First-principles data

DFT-PBE gives Cs2Li2SiO4 (P-1) (-3.6% biaxial strain in the (100) plane, other dimensions held) an electron band mass of 0.48 m_0.

DFT-PBE predicts that Cd4ZnTe5 (Imm2) (-4.5% biaxial strain in the (001) plane) has an electron band mass of 0.06 m_0.

DFT-r2SCAN predicts that Zn5S3SeTe (Imm2) (-0.5% biaxial strain in the (001) plane) has an electron band mass of 0.16 m_0.

DFT-PBEsol gives orthorhombic Ba2SiO4 (Pnma) (+0.75% biaxial strain in the (010) plane) an electron band mass of 0.55 m_0.

DFT-PBE predicts that PbGa2O4 (Ama2) (remark: doubtful) has an electron band mass of 0.92 m_0.

DFT-PBE predicts that GeSi3O8 (P3) has an electron band mass of 0.63 m_0.

DFT-PBEsol predicts that KAl4O6I (P6/mmm) has an electron band mass of 0.34 m_0.

DFT-PBEsol gives Hf2PdPtGeSi (Pmm2) an electron band mass of 0.70 m_0.

DFT-r2SCAN gives K5LiS3 (P-62m) an electron band mass of 0.39 m_0.

DFT (LDA) gives Al3P2As (P3m1) an electron band mass of 0.32 m_0.

DFT-PBEsol gives HgZn3Te4 (P3m1) (remark: doubtful: the gap is so narrow that the bands may be inverted) an electron band mass of 0.03 m_0.

DFT-PBE predicts that Al4MgZnO8 (F-43m) (-1% biaxial strain in the (111) plane) has an electron band mass of 0.36 m_0.